1. TaV2AuN (P4/mmm): r²SCAN ΔE$_f$ -0.7 eV atom⁻¹
2. Ca$_5$Ni$_2$Sb (I4/mcm): r²SCAN L* value 70, CIELAB a* (+ red, − green) 1, CIELAB yellow-blue coordinate b* 3, CIELAB chroma C* 3
3. Ba$_2$RuIrO$_6$ (R$\bar{3}$m): r²SCAN ΔE$_f$ -1.9 eV atom⁻¹
4. AgZn3Ga3 (P63/m): r²SCAN silver 4d occupation number per atom 9.8, occupied Ag 4d band center relative to the Fermi level -5.84 eV, zinc 3d occupation number per atom 10, occupied Zn 3d band center relative to the Fermi level -7.97 eV, gallium 4s occupation number per atom 1.3, occupied Ga 4s band center relative to the Fermi level -5.70 eV
5. Zr$_5$Sb$_3$O (P6$_3$/mcm): r²SCAN DOS at the Fermi level (SOC included) 0.41 per eV per atom
6. ScMgNiCu (F$\bar{4}$3m): r²SCAN density of states at the Fermi level 0.62 per eV per atom
7. monoclinic Li$_3$TiF$_6$: r²SCAN+U K/μ 1.83, longitudinal wave velocity 5.60 km s⁻¹, transverse elastic wave velocity v$_t$ 3.15 km s⁻¹, mean sound speed 3.50 km s⁻¹, Debye characteristic temperature 478 K, amorphous limit of the lattice thermal conductivity 1.4 W/(m K)
8. ScTi$_3$Co$_2$ (Pmc2$_1$): r²SCAN highest spin moment in any atom-centred sphere 0.79 μ_B, splitting between spin-up and spin-down bands averaged over the top 1 eV of filled states 0.024 eV, avg. spin splitting (CBM to CBM + 1 eV) 0.019 eV, maximum spin polarisation of the current 6 %